Calculated properties

wurtzite AlN (space group P63mc), Ge on Al's site next to Hf on Al's site, charge -1, spin 1/2, about Cs symmetry, nucleus: Al with 4 N at 1.87 to 1.90 Å, 3.01 Å from the atom with the most spin, mean of 2 alike / DFT-HSE06 (remark: the isotropic part lacks core polarization) / aluminum-27 A-tensor principal value closest to zero 3.33 MHz / intermediate-magnitude principal value of the ²⁷Al hyperfine tensor 3.59 MHz / aluminum-27 A-tensor principal value with the largest magnitude 7.11 MHz
alpha-Al2O3, point defect Ta_i, charge -1, spin 1, about C1 symmetry, nucleus: Al with 6 O at 1.82 to 1.98 Å, 5.03 Å from the atom with the most spin / DFT-HSE06 (remark: this charge is never the stable one; the ground state is unsure; the isotropic part lacks core polarization) / aluminum-27 A-tensor principal value closest to zero 9.21 MHz / intermediate-magnitude principal value of the ²⁷Al hyperfine tensor 9.24 MHz / aluminum-27 A-tensor principal value with the largest magnitude 11.1 MHz
wurtzite GaN, Al_Ga-Cd_Ga, charge 0, spin 1/2, about Cs symmetry, nucleus: Al with 4 N at 1.85 to 1.91 Å, part of the defect, 3.38 Å from the atom with the most spin / DFT-HSE06 (remark: the isotropic part lacks core polarization) / aluminum-27 A-tensor principal value closest to zero -1.71 MHz / intermediate-magnitude principal value of the ²⁷Al hyperfine tensor -2.13 MHz / aluminum-27 A-tensor principal value with the largest magnitude -2.83 MHz
3C-SiC (space group F-43m), Al on Si's site next to Al on Si's site, 3C polytype, charge -1, spin 1/2, about C2v symmetry, nucleus: Al with 4 C at 1.96 to 2.01 Å, part of the defect, 2.01 Å from the atom with the most spin, mean of 2 alike / DFT-HSE06 (remark: the isotropic part lacks core polarization) / aluminum-27 A-tensor principal value closest to zero -11.1 MHz / intermediate-magnitude principal value of the ²⁷Al hyperfine tensor -38.9 MHz / aluminum-27 A-tensor principal value with the largest magnitude -40.5 MHz
hafnon (HfSiO4), Al_Si-H_i, charge -1, spin 1/2, about C1 symmetry, nucleus: Al with 4 O at 1.73 to 1.75 Å and 1 H at 1.93 Å, part of the defect, 1.93 Å from the atom with the most spin / DFT-HSE06 (remark: this charge is never the stable one; the isotropic part lacks core polarization) / aluminum-27 A-tensor principal value closest to zero -21.0 MHz / intermediate-magnitude principal value of the ²⁷Al hyperfine tensor -28.0 MHz / aluminum-27 A-tensor principal value with the largest magnitude -28.4 MHz